Formula, System, Functional, Remark, ETS − E(gas-phase reactant) [eV]
"transfer of one hydrogen atom from CH3OH* to the surface, leaving CH2OH*, on Ru(0001) initially covered with 1.9 EtCp groups/nm²", simulation cell of 1.59 nm² in the surface plane, optB88-vdW//rev-vdW-DF2, the same calculation in rev-vdW-DF2 missed its lab check on clean surfaces' barriers; any barrier to entering the layer is left out, 0.20
dissociation of adsorbed SiH4 into adsorbed SiH3 and H on Br-precovered Mo(110) (6.2 Br atoms per nm²), simulation cell of 1.12 nm² in the surface plane, RPBE//rev-vdW-DF2, -, -0.28
reaction Rh(acac)3* → Rh(CH3C(O)CHC(CH2)O)(acac)2* + H* on Rh(111) precovered with 2.5 CH3 per nm², "1.57 nm² cell, acac: acetylacetonate", r2SCAN+rVV10//rev-vdW-DF2, the same calculation in rev-vdW-DF2 missed its lab check on clean surfaces' barriers; the search may have missed a lower arrangement of the layer; any barrier to entering the layer is left out; the slab's lower magnetic state isn't used, -2.45